Mo₅N₄W₃ [Pmm2, no. 25], neutral N vacancy defect (site 2 of 4), 24 atoms per supercell, pure elements as reference
functional: MACE-MPA-0 (machine-learned potential)
formation energy: 1.46 eV

C₈Si₅W₃ [Pm, no. 6], neutral C vacancy defect (site 8 of 8), 64 atoms per supercell, pure elements as reference
functional: r2SCAN meta-GGA
formation energy: 1.22 eV

Co₂NbSn [Pmma, no. 51], neutral Sn vacancy defect (14-fold site), 32 atoms per supercell, pure elements as reference
functional: GGA-PBEsol
formation energy: 2.74 eV

AsMnPdPt₄ [P4/mmm, no. 123], neutral antisite Pt on the Pd sublattice, 28 atoms per supercell, pure elements as reference
functional: r2SCAN meta-GGA
formation energy: 0.01 eV

Ga₄IrRh₂Sr [R-3m, no. 166], neutral Ir vacancy defect, 32 atoms per supercell, pure elements as reference
functional: GGA-PBEsol
formation energy: 0.64 eV

CdS₅SeZn₅ [Cm, no. 8], neutral Zn vacancy defect (site 4 of 5), 36 atoms per supercell, pure elements as reference
functional: WC
remark: doubtful: it includes the strain energy of another functional's geometry
formation energy: 4.08 eV

Rh₄Ru [C2/m, no. 12], neutral antisite Ru on the Rh sublattice, 30-atom host supercell, Rh-rich regime
functional: r2SCAN meta-GGA
formation energy: 0.00 eV

Pb₇S₃Se₃Te [Cm, no. 8], neutral Se vacancy defect (site 2 of 3), 42 atoms per supercell, pure elements as reference
functional: MACE-MPA-0 (machine-learned potential)
formation energy: 1.85 eV